First-principles data

ZnGa4As4S (R3m)
functional: r2SCAN
remark: signs depend on the cell's orientation
electronic contribution to the electro-optic coefficient r33: 3.89 pm/V
electronic contribution to the electro-optic coefficient r22: -2.63 pm/V
electronic contribution to the electro-optic coefficient r51: -1.60 pm/V
electronic contribution to the electro-optic coefficient r13: -1.51 pm/V

Mg2InSbN4 (Pmn21)
functional: r2SCAN
remark: signs depend on the cell's orientation
electronic contribution to the electro-optic coefficient r33: -0.34 pm/V
electronic contribution to the electro-optic coefficient r23: -0.39 pm/V
electronic contribution to the electro-optic coefficient r13: -0.17 pm/V
electronic contribution to the electro-optic coefficient r51: -0.18 pm/V
electronic contribution to the electro-optic coefficient r42: -0.35 pm/V

SbP3O9 (Cc)
functional: r2SCAN
remark: signs depend on the cell's orientation
electronic contribution to the electro-optic coefficient r33: -1.00 pm/V
electronic contribution to the electro-optic coefficient r11: 0.10 pm/V
electronic contribution to the electro-optic coefficient r31: 0.27 pm/V
electronic contribution to the electro-optic coefficient r21: 0.09 pm/V
electronic contribution to the electro-optic coefficient r53: 0.25 pm/V
electronic contribution to the electro-optic coefficient r62: 0.08 pm/V

KNa2CuO2 (I4mm)
functional: r2SCAN
remark: signs depend on the cell's orientation
electronic contribution to the electro-optic coefficient r33: 0.16 pm/V
electronic contribution to the electro-optic coefficient r51: 0.11 pm/V
electronic contribution to the electro-optic coefficient r13: 0.11 pm/V